α-cristobalite SiO2(101) surface with 4.9 single silanols/nm², etch step (*CH2)Si(CH3)3 + HF(g) + NH3(g) → *CH3 + NH3(g) + SiF(CH3)3(g) (HF breaking the last Si-C back bond, with NH3 as the proton's relay), 1.63 nm² surface cell
functional: HSE06-D3(BJ)//r²SCAN+rVV10
theoretical gap of the thin slab with its surface states (before the step): 6.50 eV
highest occupied level of the slab (before the step, relative to vacuum): -7.78 eV
lowest unoccupied level of the slab (before the step, relative to vacuum): -1.28 eV
theoretical gap of the thin slab with its surface states (after the step, with any gaseous product gone): 7.49 eV
highest occupied level of the slab (after the step, with any gaseous product gone, relative to vacuum): -8.82 eV
lowest unoccupied level of the slab (after the step, with any gaseous product gone, relative to vacuum): -1.33 eV

amorphous-phase TiO2, reaction Ti-O + HCl → Ti-Cl + H-O of one molecule with one Ti-O bond, averaged over 3 representative bonds
functional: r²SCAN+rVV10
remark: this method missed its lab check on reaction energies; a learned potential made the glass; the search is unsure in glasses with a metal; many such bonds gave no path; at some sites the attacked bond doesn't fully break
reaction energy (from the free gas and the empty glass, negative if favourable): 1.13 eV